DFT results

We ran LDA on Y2O2BrI in P4mm (remark: without LO-TO splitting) and found that its top zone-centre optical mode is 539 cm-1.
When ZnBi2F12 in P-1 is calculated with SevenNet-0+D3(BJ) (machine-learned potential) (remark: without LO-TO splitting), the top zone-centre optical mode is 532 cm-1.
When In<sub>3</sub>Ga<sub>5</sub>Se<sub>4</sub>S<sub>4</sub> in Pm is calculated with rVV10 (remark: without LO-TO splitting), the top zone-centre optical mode is 318 cm-1.
When FePt<sub>3</sub>Cu<sub>2</sub> in Cmmm is calculated with PET-OMat-S (machine-learned potential) (remark: without LO-TO splitting), the top zone-centre optical mode is 234 cm-1.
We ran PBEsol on LaAuSi in P-6m2 (remark: without LO-TO splitting) and found that its top zone-centre optical mode is 289 cm-1.
When Hf<sub>4</sub>IrAs in P4/mcc is calculated with PET-OMat-S (machine-learned potential) (remark: without LO-TO splitting), the top zone-centre optical mode is 226 cm-1.
When V<sub>2</sub>PdAgS<sub>4</sub> in P-3m1 is calculated with PET-OMat-S (machine-learned potential) (remark: without LO-TO splitting), the top zone-centre optical mode is 488 cm-1.
We ran PBEsol on InGaAl3Sb5 (indium gallium aluminum antimonide) in Cm, No. 8 (remark: without LO-TO splitting) and found that its top zone-centre optical mode is 313 cm-1.
When Mg<sub>3</sub>Ag<sub>2</sub>Ga<sub>4</sub>Al<sub>2</sub> in P-3m1 is calculated with MACE-MPA-0 (machine-learned potential) (remark: without LO-TO splitting), the top zone-centre optical mode is 212 cm-1.
When LaAg<sub>2</sub>Sn in P6<sub>3</sub>/mmc is calculated with MACE-MPA-0 (machine-learned potential) (remark: without LO-TO splitting), the top zone-centre optical mode is 119 cm-1.
We ran PBEsol on Y<sub>6</sub>C<sub>2</sub>PS<sub>3</sub> in C2/m (remark: without LO-TO splitting) and found that its top zone-centre optical mode is 435 cm-1.
We ran PET-OMAD-S (machine-learned potential) on Ba<sub>4</sub>N<sub>2</sub>HBr in R-3m (remark: without LO-TO splitting) and found that its top zone-centre optical mode is 669 cm-1.